Formula, System, Method, Remark, Result
"a-InGaZnO₄ (low density, 5.24 g/cc)", "O atom (neighbours Ga at 1.90 Å (which has 4 O), Ga at 1.90 Å (5 O), Zn at 2.03 Å (5 O), Zn at 2.23 Å (4 O); 3.82 Å from the defect) at an O vacancy holding two H (charge 0; as two H on metals; the missing O was bonded to 2 In and 2 Zn; nearest metals In at 1.9 Å, In at 2.2 Å, Zn at 2.3 Å, Zn at 2.3 Å and Ga at 3.4 Å)", r2SCAN ΔSCF, not checked against measurements; a learned potential made the glass, O 1s core-level binding energy shift relative to the O average in the defect-free film 0.45 eV
monoclinic Ga₂O₃, "Hᵢ-Al_Ga, charge +1, on the Ga site with 6 O at 1.94 to 2.08 Å, atom: O with 1 H at 0.98 Å and 3 Ga at 1.94 to 2.14 Å, 1.0 Å from the defect", HSE06 ΔSCF on r2SCAN geometries, such values missed their lab check, O 1s core-level shift relative to the same site in the perfect crystal 2.69 eV; O 1s core-level shift with respect to the site-averaged pristine bulk value 2.46 eV